DFT results

| Compound | Symmetry | Theory | Result |
|---|---|---|---|
| Zn₈N₃H₈O₂F₁₁ | P1, no. 1 | DFT-HSE06 | theoretical least direct gap 5.09 eV; density 3.67 g/cm³; energy above competing phases 20 meV/atom |
| Hf2Ta4C5 | R-3m | DFT-r2SCAN | shear modulus 198 GPa; Young's modulus 481 GPa |